Simulation summary

crystal  space group  method  cell volume per atom [Å^3/atom]
scandium nickel silicide Sc₃NiSi₃  C2/m  DFT-PBEsol  16.3